Computed values

Within rev-vdW-DF2//r²SCAN+rVV10, the reaction O-VCl3* + H2O → O-VCl2(OH)* + HCl (co-reactant's ligand exchange; following O-H* + VCl4 → O-VCl3* + HCl; the grafted V is bonded to one O and one OH of the surface) on alpha-cristobalite SiO2 (101) surface, single silanol coverage 4.9 /nm² (lateral cell area of 1.63 nm²) (remark: r2SCAN+rVV10 missed its lab check on barriers) is found to have an activation barrier from the adsorbed state of 0.67 eV, an apparent barrier referenced to separated reactants of -0.29 eV, an energy barrier of the reverse surface reaction, from adsorbed products of 0.13 eV and an overall reaction barrier, maximum energy rise from any state to a subsequent state, including product desorption of 1.00 eV. Within RPBE//r²SCAN+rVV10, the etch step (*N)2(*NH)Si(NH2) + HF(g) + HF(g) → (*N)2SiF(NH2)···*NH2 + HF(g) (HF adding across the Si-N back bond (to *NH), with a second HF as the proton's relay) on amorphous Si3N4 with 4.3 NH2 and 4.3 NH per nm² (at the Si that starts bonded to N at 1.71, N at 1.71, N at 1.81 and N at 1.85 Å, 1.16 nm² cell) (remark: r2SCAN+rVV10 missed its lab check on barriers; a higher saddle may lie on the way; a proton is already shared or passed in the adsorbed state; its edge-sharing tetrahedra may be unusually reactive; one patch of a glass that a learned potential made; one site of one small amorphous model; other bonds change too; the saddle covers only a later part of the step; the surface is metastable, as it has a lower form) is found to have an energy barrier from the adsorbed reactants to the transition state of 1.18 eV.